Simulation summary

[r²SCAN] CeV4O12 in P4/nbm: net magnetization = 0.00 μB/atom